(110)-oriented ZnF2 surface, ligand transfer F* + SiCl4 → Cl* + SiFCl3, which hands Cl to a top Zn atom (originally bonded to 5 F), 1.65 nm² supercell by HSE06-D3(BJ)//r²SCAN+rVV10 (remark: r2SCAN+rVV10 missed its lab check on barriers) => activation energy from the adsorbed state 0.65 eV, E_TS − E_separated reactants -0.11 eV, reverse activation barrier relative to the adsorbed products 0.85 eV, largest cumulative energy rise from any state to a later one on the reaction and desorption pathway 0.65 eV
clean α-Al2O3(0001), F atom (bonded to C; one of 7 alike) of intact adsorbed octafluorocyclobutane, surface coverage 0.73 nm⁻² by r²SCAN on r²SCAN+rVV10 geometries => Q_Bader of F (ground state) -0.64 e, peak-to-peak variation of the initial-state fluorine 1s shift among like atoms 0.36 eV